When a neutral vacancy on the germanium sublattice (site 1 of 4) in Ge₄Si (space group #12) (in the silicon-rich limit, using a cell of 30 atoms) is calculated with MACE-MPA-0 (machine-learned potential), the ΔE_f is 1.9 eV. We ran PBE on MoPt2-type VNi₂(010) (8.9 Å thin film) and found that its surface formation energy is 2.9 J/m2.